Relaxed structures from a DFT study of these cases:
- bis(ethylcyclopentadienyl)ruthenium adsorbed on a full inhibitor layer of (3-aminopropyl)triethoxysilane (bound by APTES → SiC9H22NO3* + ½ H2; 1.3 per nm²) on bare Ru(0001)
- the reaction Ru(EtCp)2 → C14H17Ru* + H* (by C-H scission; Ru(EtCp)2 = bis(ethylcyclopentadienyl)ruthenium) at a full inhibitor layer of (3-aminopropyl)triethoxysilane (bound by APTES → SiC9H22NO3* + ½ H2; 1.3 per nm²) on bare Ru(0001)
- the reaction [C9H21NO3Si]H* + Ru(EtCp)2 → [C9H21NO3Si]Ru(EtCp)* + EtCpH (Ru(EtCp)2 = bis(ethylcyclopentadienyl)ruthenium) at a full inhibitor layer of (3-aminopropyl)triethoxysilane (bound by APTES → SiC9H22NO3* + ½ H2; 1.3 per nm²) on bare Ru(0001)
- bis(ethylcyclopentadienyl)ruthenium adsorbed on a full inhibitor layer of (3-aminopropyl)triethoxysilane (bound by APTES → SiC9H22NO3* + ½ H2; 1.3 per nm²), less one molecule per cell, on bare Ru(0001)
- the reaction Ru(EtCp)2 → C14H17Ru* + H* (by C-H scission; Ru(EtCp)2 = bis(ethylcyclopentadienyl)ruthenium) at a full inhibitor layer of (3-aminopropyl)triethoxysilane (bound by APTES → SiC9H22NO3* + ½ H2; 1.3 per nm²), less one molecule per cell, on bare Ru(0001)

They can include metastable forms and reference structures, such as a clean host or a free molecule. Learned potentials proposed many of the starting structures, and made any amorphous part.

A slab (C9H22NO3Ru100Si), relaxed in r2SCAN+rVV10 with the first 50 atoms held:
136
Lattice="13.485 0 0 -6.7425 11.6784 0 0 0 27.5" pbc="T T F"
Ru 0 1.557 6
Ru 2.697 1.557 6
Ru 5.394 1.557 6
Ru 8.091 1.557 6
Ru 10.788 1.557 6
Ru -1.349 3.893 6
Ru 1.348 3.893 6
Ru 4.045 3.893 6
Ru 6.742 3.893 6
Ru 9.439 3.893 6
Ru -2.697 6.229 6
Ru 0 6.229 6
Ru 2.697 6.229 6
Ru 5.394 6.229 6
Ru 8.091 6.229 6
Ru -4.046 8.564 6
Ru -1.349 8.564 6
Ru 1.348 8.564 6
Ru 4.045 8.564 6
Ru 6.742 8.564 6
Ru -5.394 10.9 6
Ru -2.697 10.9 6
Ru 0 10.9 6
Ru 2.697 10.9 6
Ru 5.394 10.9 6
Ru 1.348 0.779 8.126
Ru 4.045 0.779 8.126
Ru 6.742 0.779 8.126
Ru 9.439 0.779 8.126
Ru 12.136 0.779 8.126
Ru 0 3.114 8.126
Ru 2.697 3.114 8.126
Ru 5.394 3.114 8.126
Ru 8.091 3.114 8.126
Ru 10.788 3.114 8.126
Ru -1.349 5.45 8.126
Ru 1.348 5.45 8.126
Ru 4.045 5.45 8.126
Ru 6.742 5.45 8.126
Ru 9.439 5.45 8.126
Ru -2.697 7.786 8.126
Ru 0 7.786 8.126
Ru 2.697 7.786 8.126
Ru 5.394 7.786 8.126
Ru 8.091 7.786 8.126
Ru -4.046 10.121 8.126
Ru -1.349 10.121 8.126
Ru 1.348 10.121 8.126
Ru 4.045 10.121 8.126
Ru 6.742 10.121 8.126
Ru 2.696 1.556 10.248
Ru 8.086 1.561 10.25
Ru 10.794 1.557 10.248
Ru 9.43 3.889 10.248
Ru 0.002 6.229 10.244
Ru -1.351 8.561 10.249
Ru 6.744 8.568 10.247
Ru -2.698 10.904 10.243
Ru 0.002 10.894 10.249
Ru -0.003 1.556 10.253
Ru 5.394 1.559 10.266
Ru -1.345 3.893 10.258
Ru 1.346 3.892 10.251
Ru 4.045 3.894 10.255
Ru 6.74 3.894 10.265
Ru -2.696 6.227 10.254
Ru 2.698 6.225 10.254
Ru 5.393 6.231 10.256
Ru 8.089 6.23 10.254
Ru -4.047 8.564 10.253
Ru 1.35 8.566 10.253
Ru 4.049 8.566 10.258
Ru -5.397 10.899 10.251
Ru 2.699 10.901 10.259
Ru 5.396 10.9 10.251
Ru 6.747 0.723 12.338
Ru 1.35 0.777 12.307
Ru 4.003 0.759 12.286
Ru 9.464 0.767 12.304
Ru 12.149 0.776 12.307
Ru 0.003 3.11 12.31
Ru 2.672 3.114 12.294
Ru 5.357 3.111 12.341
Ru 8.122 3.103 12.335
Ru 10.827 3.137 12.287
Ru -1.347 5.451 12.303
Ru 1.352 5.45 12.303
Ru 4.009 5.477 12.289
Ru 6.749 5.492 12.34
Ru 9.488 5.467 12.286
Ru -2.694 7.787 12.306
Ru 0.002 7.785 12.301
Ru 2.7 7.784 12.308
Ru 5.376 7.806 12.3
Ru 8.11 7.813 12.297
Ru -4.037 10.125 12.305
Ru -1.366 10.085 12.285
Ru 1.362 10.078 12.294
Ru 4.051 10.114 12.311
Ru 6.742 10.126 12.309
H 9.524 1.177 14.313
N 6.618 0.569 14.509
C 8.355 3.031 14.492
O 5.427 3.175 14.64
O 6.846 5.441 14.578
H 5.952 1.311 14.715
H 3.435 3.681 14.708
H 9.162 3.763 14.662
H -0.611 11.369 14.672
H 8.389 7.679 14.765
H 5.939 7.255 14.855
C 8.815 1.68 15.033
Si 6.872 3.867 15.121
H 3.645 1.25 15.241
C 7.763 0.664 15.441
C 4.194 3.322 15.414
C 6.629 6.609 15.411
H 1.485 11.355 15.497
C 7.93 7.309 15.692
H 9.476 1.819 15.901
C 3.806 2.002 16.022
H 4.352 4.089 16.174
H 8.65 6.643 16.174
H 6.133 6.283 16.329
H 7.756 8.174 16.336
H 7.374 0.914 16.436
H 2.863 2.113 16.562
H 4.566 1.651 16.724
O 6.699 3.894 16.755
H 8.728 4.171 17.132
C 7.766 4.174 17.662
H 7.616 5.181 18.066
H 7.978 2.154 18.382
C 7.775 3.152 18.774
H 6.808 3.133 19.28
H 8.546 3.395 19.507

A slab (C23H40NO3Ru101Si), relaxed in r2SCAN+rVV10 with the first 50 atoms held:
169
Lattice="13.485 0 0 -6.7425 11.6784 0 0 0 27.5" pbc="T T F"
Ru 0 1.557 6
Ru 2.697 1.557 6
Ru 5.394 1.557 6
Ru 8.091 1.557 6
Ru 10.788 1.557 6
Ru -1.349 3.893 6
Ru 1.348 3.893 6
Ru 4.045 3.893 6
Ru 6.742 3.893 6
Ru 9.439 3.893 6
Ru -2.697 6.229 6
Ru 0 6.229 6
Ru 2.697 6.229 6
Ru 5.394 6.229 6
Ru 8.091 6.229 6
Ru -4.046 8.564 6
Ru -1.349 8.564 6
Ru 1.348 8.564 6
Ru 4.045 8.564 6
Ru 6.742 8.564 6
Ru -5.394 10.9 6
Ru -2.697 10.9 6
Ru 0 10.9 6
Ru 2.697 10.9 6
Ru 5.394 10.9 6
Ru 1.348 0.779 8.126
Ru 4.045 0.779 8.126
Ru 6.742 0.779 8.126
Ru 9.439 0.779 8.126
Ru 12.136 0.779 8.126
Ru 0 3.114 8.126
Ru 2.697 3.114 8.126
Ru 5.394 3.114 8.126
Ru 8.091 3.114 8.126
Ru 10.788 3.114 8.126
Ru -1.349 5.45 8.126
Ru 1.348 5.45 8.126
Ru 4.045 5.45 8.126
Ru 6.742 5.45 8.126
Ru 9.439 5.45 8.126
Ru -2.697 7.786 8.126
Ru 0 7.786 8.126
Ru 2.697 7.786 8.126
Ru 5.394 7.786 8.126
Ru 8.091 7.786 8.126
Ru -4.046 10.121 8.126
Ru -1.349 10.121 8.126
Ru 1.348 10.121 8.126
Ru 4.045 10.121 8.126
Ru 6.742 10.121 8.126
Ru 2.703 1.556 10.248
Ru 8.082 1.573 10.247
Ru 10.798 1.559 10.248
Ru 1.349 3.882 10.247
Ru 4.052 3.884 10.24
Ru -0.006 6.218 10.213
Ru 2.71 6.217 10.232
Ru 5.387 6.23 10.243
Ru 8.093 6.226 10.248
Ru 1.352 8.546 10.246
Ru -4.037 8.567 10.249
Ru 4.053 8.566 10.239
Ru 6.758 8.567 10.237
Ru -5.417 10.912 10.225
Ru -2.696 10.906 10.244
Ru 2.692 10.888 10.243
Ru 5.401 1.547 10.277
Ru 0.005 1.561 10.253
Ru -1.349 3.884 10.255
Ru 6.741 3.897 10.268
Ru 9.431 3.882 10.259
Ru -2.689 6.232 10.258
Ru -1.349 8.574 10.273
Ru -0.006 10.897 10.291
Ru 5.395 10.901 10.253
Ru 1.353 0.79 12.296
Ru 4.015 0.808 12.288
Ru 9.476 0.776 12.268
Ru 12.155 0.779 12.306
Ru 0.003 3.113 12.304
Ru 2.681 3.108 12.284
Ru 5.368 3.115 12.345
Ru 10.831 3.117 12.292
Ru 8.119 3.159 12.346
Ru -1.341 5.437 12.291
Ru 1.335 5.43 12.281
Ru 4.04 5.425 12.276
Ru 9.478 5.439 12.286
Ru 6.715 5.505 12.333
Ru -0.008 7.771 12.313
Ru 5.433 7.827 12.289
Ru 8.079 7.783 12.282
Ru -4.089 10.147 12.315
Ru 1.312 10.061 12.307
Ru 6.737 10.138 12.288
Ru 4.075 10.158 12.28
Ru 6.801 0.8 12.372
Ru -2.697 7.763 12.37
Ru 2.707 7.788 12.403
Ru -1.309 10.113 12.501
H 4.075 6.969 13.268
C -2.965 9.556 14.077
H 9.31 0.566 14.243
H -4.038 10.005 14.174
H 1.734 5.451 14.336
C 2.341 8.15 14.387
N 7.229 0.788 14.546
C 8.322 3.525 14.466
H 8.553 7.598 14.548
C -2.83 8.141 14.497
H 8.935 4.443 14.555
H 5.659 8.28 14.63
Ru 0.287 8.911 14.628
H 3.089 10.259 14.602
O 5.403 3.158 14.706
H 3.422 3.7 14.735
O 6.497 5.662 14.84
C -1.945 10.345 14.756
H 0.23 11.502 14.776
H -2.039 11.415 14.865
C 8.616 1.01 15
H 3.429 1.272 15.034
H 6.573 1.415 15.01
H 4.479 6.107 15.014
C 2.49 9.448 15.002
H 10.107 2.498 15.122
H -0.654 5.527 15.114
Si 6.733 4.057 15.173
H 9.638 6.408 15.244
C -4.024 7.488 15.176
C 9.024 2.443 15.293
C 1.469 5.844 15.342
C 1.606 7.33 15.341
C 4.144 3.253 15.432
C -1.609 8.151 15.369
C 5.413 6.329 15.543
C 5.634 7.812 15.626
H 0.219 4.149 15.778
C 0.153 5.239 15.793
C -1.33 9.514 15.767
H 8.815 0.396 15.883
C 3.678 1.901 15.894
H 2.282 5.453 15.972
H -1.472 7.326 16.056
H 6.57 8.054 16.125
H 4.806 8.266 16.175
C 1.81 9.464 16.246
H 4.283 3.923 16.282
H 8.871 2.622 16.366
H 4.43 1.412 16.518
H 2.764 2.017 16.482
H 5.347 5.898 16.547
C 1.265 8.167 16.452
H -4.601 9.113 16.508
C -4.321 8.057 16.566
O 6.66 3.866 16.814
H -0.111 5.551 16.808
H -1.06 9.878 16.754
H 1.728 10.292 16.935
H 8.346 7.515 17.042
H 8.518 4.733 17.178
H -3.448 7.979 17.217
H 0.688 7.861 17.314
C 7.553 4.566 17.677
H 7.134 5.555 17.901
H 8.18 2.799 18.733
C 7.742 3.775 18.95
H 6.782 3.618 19.444
H 8.404 4.307 19.636

A slab (C23H40NO3Ru101Si), relaxed in r2SCAN+rVV10 with the first 50 atoms held:
169
Lattice="13.485 0 0 -6.7425 11.6784 0 0 0 27.5" pbc="T T F"
Ru 0 1.557 6
Ru 2.697 1.557 6
Ru 5.394 1.557 6
Ru 8.091 1.557 6
Ru 10.788 1.557 6
Ru -1.349 3.893 6
Ru 1.348 3.893 6
Ru 4.045 3.893 6
Ru 6.742 3.893 6
Ru 9.439 3.893 6
Ru -2.697 6.229 6
Ru 0 6.229 6
Ru 2.697 6.229 6
Ru 5.394 6.229 6
Ru 8.091 6.229 6
Ru -4.046 8.564 6
Ru -1.349 8.564 6
Ru 1.348 8.564 6
Ru 4.045 8.564 6
Ru 6.742 8.564 6
Ru -5.394 10.9 6
Ru -2.697 10.9 6
Ru 0 10.9 6
Ru 2.697 10.9 6
Ru 5.394 10.9 6
Ru 1.348 0.779 8.126
Ru 4.045 0.779 8.126
Ru 6.742 0.779 8.126
Ru 9.439 0.779 8.126
Ru 12.136 0.779 8.126
Ru 0 3.114 8.126
Ru 2.697 3.114 8.126
Ru 5.394 3.114 8.126
Ru 8.091 3.114 8.126
Ru 10.788 3.114 8.126
Ru -1.349 5.45 8.126
Ru 1.348 5.45 8.126
Ru 4.045 5.45 8.126
Ru 6.742 5.45 8.126
Ru 9.439 5.45 8.126
Ru -2.697 7.786 8.126
Ru 0 7.786 8.126
Ru 2.697 7.786 8.126
Ru 5.394 7.786 8.126
Ru 8.091 7.786 8.126
Ru -4.046 10.121 8.126
Ru -1.349 10.121 8.126
Ru 1.348 10.121 8.126
Ru 4.045 10.121 8.126
Ru 6.742 10.121 8.126
Ru 2.704 1.557 10.249
Ru 8.083 1.573 10.249
Ru 10.798 1.559 10.247
Ru -0.005 6.213 10.216
Ru 2.702 6.218 10.232
Ru 5.387 6.227 10.238
Ru 8.093 6.225 10.247
Ru -4.039 8.567 10.239
Ru 1.346 8.55 10.233
Ru 4.05 8.569 10.222
Ru -5.406 10.912 10.236
Ru 2.696 10.893 10.238
Ru 5.401 1.547 10.28
Ru 0.006 1.56 10.254
Ru -1.346 3.884 10.255
Ru 1.35 3.881 10.254
Ru 4.049 3.891 10.256
Ru 6.742 3.893 10.27
Ru 9.43 3.881 10.261
Ru -2.691 6.229 10.253
Ru -1.35 8.576 10.26
Ru 6.753 8.563 10.254
Ru -2.692 10.903 10.252
Ru -0.005 10.899 10.285
Ru 5.398 10.903 10.255
Ru 1.355 0.785 12.298
Ru 4.015 0.807 12.292
Ru 9.478 0.776 12.27
Ru 12.156 0.781 12.305
Ru -0.004 3.101 12.306
Ru 2.686 3.097 12.288
Ru 5.361 3.109 12.348
Ru 10.829 3.117 12.294
Ru -1.352 5.43 12.286
Ru 1.341 5.43 12.304
Ru 9.478 5.444 12.281
Ru 4.035 5.453 12.263
Ru 6.715 5.491 12.326
Ru -2.688 7.753 12.341
Ru -0.014 7.781 12.295
Ru 2.741 7.787 12.328
Ru 5.392 7.811 12.288
Ru 8.089 7.778 12.305
Ru -4.055 10.148 12.318
Ru 1.326 10.065 12.291
Ru 4.065 10.152 12.276
Ru 6.748 10.155 12.322
Ru 6.799 0.795 12.366
Ru 8.119 3.155 12.357
Ru -1.297 10.11 12.521
H 6.734 8.594 13.355
C -2.864 9.505 14.097
H 9.302 0.561 14.249
H -3.921 9.954 14.207
H 0.759 5.652 14.256
C 2.536 8.097 14.333
H 4.768 6.755 14.441
N 7.215 0.761 14.538
C 8.29 3.499 14.492
C -2.713 8.07 14.461
H 8.906 4.414 14.59
H 8.682 7.527 14.618
Ru 0.454 8.868 14.587
H 3.261 10.211 14.631
O 5.378 3.135 14.712
H 2.471 5.357 14.697
O 6.477 5.641 14.724
H 3.369 3.543 14.758
C -1.838 10.267 14.792
H 0.215 11.474 14.755
C 8.595 0.982 15.007
H 3.524 1.131 15.006
H 6.556 1.387 14.998
C 2.674 9.375 14.998
H -1.942 11.325 14.966
C 1.536 5.8 15.059
H 10.06 2.486 15.208
Si 6.695 4.058 15.165
C 1.776 7.258 15.246
C -3.877 7.441 15.215
C 8.972 2.414 15.332
C 5.376 6.403 15.289
H 9.792 6.364 15.32
C -1.447 8.046 15.276
C 4.123 3.138 15.447
H 6.5 8.222 15.536
C -1.174 9.391 15.739
H 8.789 0.349 15.879
C 3.737 1.754 15.882
H 4.743 5.74 15.886
H -1.284 7.177 15.907
H 0.912 3.97 16
C 5.848 7.568 16.116
C 1.999 9.343 16.242
H 4.222 3.8 16.309
C 1.03 5.024 16.264
H 8.773 2.577 16.401
C 1.437 8.044 16.393
H 4.973 8.149 16.421
H 4.513 1.296 16.499
H 2.815 1.804 16.467
H -4.296 9.15 16.496
H 0.055 5.387 16.598
C -4.109 8.077 16.59
H -0.911 9.709 16.744
O 6.566 3.963 16.806
H 6.372 7.242 17.014
H 1.926 10.144 16.963
H 1.728 5.1 17.102
H 8.512 7.637 17.088
H 7.883 5.523 17.193
H 0.855 7.706 17.239
H -3.242 7.946 17.239
C 7.443 4.653 17.694
H 8.268 3.987 17.97
H 5.85 5.735 18.663
C 6.677 5.074 18.928
H 6.267 4.2 19.435
H 7.333 5.603 19.622

A slab (C9H22NO3Ru100Si), relaxed in r2SCAN+rVV10 with the first 50 atoms held:
136
Lattice="13.485 0 0 -6.7425 11.6784 0 0 0 27.5" pbc="T T F"
Ru 0 1.557 6
Ru 2.697 1.557 6
Ru 5.394 1.557 6
Ru 8.091 1.557 6
Ru 10.788 1.557 6
Ru -1.349 3.893 6
Ru 1.348 3.893 6
Ru 4.045 3.893 6
Ru 6.742 3.893 6
Ru 9.439 3.893 6
Ru -2.697 6.229 6
Ru 0 6.229 6
Ru 2.697 6.229 6
Ru 5.394 6.229 6
Ru 8.091 6.229 6
Ru -4.046 8.564 6
Ru -1.349 8.564 6
Ru 1.348 8.564 6
Ru 4.045 8.564 6
Ru 6.742 8.564 6
Ru -5.394 10.9 6
Ru -2.697 10.9 6
Ru 0 10.9 6
Ru 2.697 10.9 6
Ru 5.394 10.9 6
Ru 1.348 0.779 8.126
Ru 4.045 0.779 8.126
Ru 6.742 0.779 8.126
Ru 9.439 0.779 8.126
Ru 12.136 0.779 8.126
Ru 0 3.114 8.126
Ru 2.697 3.114 8.126
Ru 5.394 3.114 8.126
Ru 8.091 3.114 8.126
Ru 10.788 3.114 8.126
Ru -1.349 5.45 8.126
Ru 1.348 5.45 8.126
Ru 4.045 5.45 8.126
Ru 6.742 5.45 8.126
Ru 9.439 5.45 8.126
Ru -2.697 7.786 8.126
Ru 0 7.786 8.126
Ru 2.697 7.786 8.126
Ru 5.394 7.786 8.126
Ru 8.091 7.786 8.126
Ru -4.046 10.121 8.126
Ru -1.349 10.121 8.126
Ru 1.348 10.121 8.126
Ru 4.045 10.121 8.126
Ru 6.742 10.121 8.126
Ru 2.696 1.555 10.25
Ru 0 6.227 10.244
Ru 5.391 6.23 10.248
Ru 6.744 8.569 10.244
Ru -2.697 10.905 10.247
Ru -0.002 10.899 10.25
Ru 2.698 10.893 10.244
Ru 5.397 10.901 10.248
Ru 0 1.556 10.253
Ru 5.394 1.558 10.268
Ru 8.086 1.567 10.252
Ru 10.792 1.556 10.255
Ru -1.347 3.891 10.258
Ru 1.346 3.892 10.253
Ru 4.045 3.893 10.255
Ru 6.743 3.892 10.271
Ru 9.43 3.887 10.256
Ru -2.696 6.229 10.257
Ru 2.697 6.226 10.251
Ru 8.092 6.23 10.254
Ru -4.046 8.565 10.254
Ru -1.349 8.564 10.252
Ru 1.347 8.563 10.25
Ru 4.047 8.568 10.253
Ru -5.397 10.901 10.251
Ru 6.764 0.746 12.342
Ru 1.354 0.776 12.308
Ru 4.014 0.753 12.295
Ru 9.472 0.764 12.286
Ru 12.148 0.777 12.309
Ru 0.001 3.11 12.311
Ru 2.671 3.119 12.297
Ru 5.36 3.107 12.341
Ru 10.826 3.123 12.298
Ru -1.347 5.449 12.303
Ru 1.351 5.451 12.304
Ru 4.001 5.474 12.283
Ru 6.737 5.504 12.327
Ru 9.488 5.468 12.293
Ru -2.694 7.794 12.308
Ru 0.003 7.784 12.302
Ru 2.698 7.786 12.305
Ru 5.369 7.811 12.29
Ru 8.116 7.814 12.295
Ru -4.039 10.125 12.307
Ru -1.363 10.096 12.295
Ru 1.355 10.067 12.279
Ru 4.051 10.117 12.303
Ru 6.742 10.127 12.306
Ru 8.132 3.123 12.368
H 9.067 0.262 14.275
N 7.002 0.618 14.517
C 8.308 3.279 14.538
O 6.65 5.571 14.548
O 5.394 3.17 14.623
H 5.52 7.282 14.633
H 3.351 3.395 14.688
H 9.021 4.113 14.661
H 7.945 7.908 14.822
H -0.148 11.396 14.756
H 6.402 1.336 14.918
C 8.384 0.711 15.036
H 3.931 0.982 15.061
Si 6.748 4.012 15.115
C 6.206 6.728 15.294
C 8.83 2.117 15.402
H 9.925 2.11 15.37
C 4.15 3.097 15.381
C 7.376 7.579 15.702
H 8.504 0.047 15.899
C 3.941 1.698 15.892
H 4.193 3.826 16.192
H 5.624 6.379 16.151
H 7.019 8.478 16.211
H 2.973 1.63 16.391
H 8.058 7.042 16.364
H 8.558 2.285 16.454
H 4.719 1.419 16.608
O 6.531 4.056 16.743
H 8.39 4.882 17.198
C 7.523 4.436 17.7
H 7.871 3.528 18.202
H 6.619 6.323 18.243
C 6.934 5.391 18.712
H 6.068 4.94 19.198
H 7.675 5.628 19.477

A slab (C23H40NO3Ru101Si), relaxed in r2SCAN+rVV10 with the first 50 atoms held:
169
Lattice="13.485 0 0 -6.7425 11.6784 0 0 0 27.5" pbc="T T F"
Ru 0 1.557 6
Ru 2.697 1.557 6
Ru 5.394 1.557 6
Ru 8.091 1.557 6
Ru 10.788 1.557 6
Ru -1.349 3.893 6
Ru 1.348 3.893 6
Ru 4.045 3.893 6
Ru 6.742 3.893 6
Ru 9.439 3.893 6
Ru -2.697 6.229 6
Ru 0 6.229 6
Ru 2.697 6.229 6
Ru 5.394 6.229 6
Ru 8.091 6.229 6
Ru -4.046 8.564 6
Ru -1.349 8.564 6
Ru 1.348 8.564 6
Ru 4.045 8.564 6
Ru 6.742 8.564 6
Ru -5.394 10.9 6
Ru -2.697 10.9 6
Ru 0 10.9 6
Ru 2.697 10.9 6
Ru 5.394 10.9 6
Ru 1.348 0.779 8.126
Ru 4.045 0.779 8.126
Ru 6.742 0.779 8.126
Ru 9.439 0.779 8.126
Ru 12.136 0.779 8.126
Ru 0 3.114 8.126
Ru 2.697 3.114 8.126
Ru 5.394 3.114 8.126
Ru 8.091 3.114 8.126
Ru 10.788 3.114 8.126
Ru -1.349 5.45 8.126
Ru 1.348 5.45 8.126
Ru 4.045 5.45 8.126
Ru 6.742 5.45 8.126
Ru 9.439 5.45 8.126
Ru -2.697 7.786 8.126
Ru 0 7.786 8.126
Ru 2.697 7.786 8.126
Ru 5.394 7.786 8.126
Ru 8.091 7.786 8.126
Ru -4.046 10.121 8.126
Ru -1.349 10.121 8.126
Ru 1.348 10.121 8.126
Ru 4.045 10.121 8.126
Ru 6.742 10.121 8.126
Ru 2.696 1.556 10.247
Ru 8.092 1.567 10.242
Ru 10.793 1.556 10.24
Ru 1.349 3.891 10.249
Ru 0 6.23 10.249
Ru 2.704 6.227 10.247
Ru -4.04 8.56 10.24
Ru 1.349 8.562 10.248
Ru 6.743 8.565 10.247
Ru -5.401 10.905 10.234
Ru -2.697 10.9 10.232
Ru -0.002 1.559 10.252
Ru 5.396 1.562 10.256
Ru -1.343 3.891 10.26
Ru 4.049 3.896 10.253
Ru 6.744 3.893 10.278
Ru 9.427 3.883 10.262
Ru -2.698 6.233 10.266
Ru 5.395 6.224 10.255
Ru 8.091 6.224 10.261
Ru -1.349 8.567 10.254
Ru 4.05 8.563 10.251
Ru -0.001 10.9 10.252
Ru 2.705 10.892 10.253
Ru 5.393 10.9 10.252
Ru 1.335 0.788 12.293
Ru 4.029 0.79 12.29
Ru 6.761 0.773 12.267
Ru 9.465 0.756 12.281
Ru 12.142 0.775 12.307
Ru 0.009 3.11 12.312
Ru 2.673 3.11 12.286
Ru 10.822 3.111 12.293
Ru -1.335 5.415 12.289
Ru 1.361 5.444 12.299
Ru 9.471 5.441 12.291
Ru 4.006 5.474 12.286
Ru 0.041 7.769 12.285
Ru 2.706 7.786 12.305
Ru 5.388 7.803 12.293
Ru 8.076 7.798 12.287
Ru -4.057 10.118 12.325
Ru 1.387 10.123 12.286
Ru 4.056 10.116 12.311
Ru 6.727 10.123 12.295
Ru 5.364 3.095 12.355
Ru 8.12 3.073 12.392
Ru 6.75 5.491 12.355
Ru -2.666 7.756 12.44
Ru -1.304 10.141 12.408
C -3.637 9.845 14.417
C -2.323 10.506 14.435
C -1.944 8.154 14.542
C -3.354 8.403 14.498
C -1.275 9.487 14.479
H 8.408 0.036 14.601
C 8.304 3.12 14.564
H -2.211 11.578 14.641
H 6.352 0.988 14.705
O 5.325 3.201 14.674
H 9.021 3.956 14.657
H 3.465 4.098 14.701
O 6.748 5.506 14.69
H -0.505 6.544 14.675
H 5.169 6.832 14.767
H -0.231 9.643 14.844
H 3.08 1.658 14.881
H -2.802 5.509 14.945
H -4.077 7.697 14.885
H 7.237 8.169 14.945
H -4.463 10.272 14.982
H 9.922 1.787 15.095
Si 6.767 3.9 15.136
C -1.288 7.014 15.291
C 8.896 1.99 15.433
C 4.083 3.495 15.381
C 5.983 6.496 15.426
C 8.198 0.63 15.502
N 6.721 0.695 15.626
C 3.377 2.224 15.772
C -2.245 5.94 15.786
C 6.861 7.65 15.833
H -0.755 7.453 16.142
H 6.484 1.459 16.259
H 2.463 2.472 16.318
H 4.323 4.09 16.264
H -1.697 5.126 16.264
H 5.538 6.013 16.3
H 8.589 0.067 16.354
H 4.007 1.594 16.404
H 7.703 7.315 16.444
H 6.272 8.371 16.406
H 8.992 2.361 16.465
H -2.969 6.343 16.502
Ru -1.108 10.69 16.47
O 6.589 3.825 16.787
H 8.525 4.466 17.203
H 0.638 7.871 17.577
H -2.178 8.232 17.634
C 7.547 4.365 17.692
H -3.679 10.459 17.701
C -1.828 9.223 17.881
C -2.625 10.4 17.929
H 7.225 5.372 17.986
H 1.622 9.243 18.042
C -0.464 9.595 18.172
C 0.715 8.688 18.297
C -1.785 11.508 18.307
H 4.636 0.85 18.46
C -0.458 11.001 18.47
H 7.99 2.475 18.621
H 0.418 11.575 18.742
C 7.646 3.471 18.907
H 6.67 3.374 19.386
H 8.35 3.882 19.633
C 0.831 8.118 19.714
H 1.691 7.451 19.794
H -0.064 7.552 19.979
H 0.949 8.918 20.447
